Computed values

Formula	Symmetry	Case	Theory	Work function [eV]
(101) PtMo₄Ta₅ surface	No. 123	d_slab = 9.5 Å	PBEsol	3.8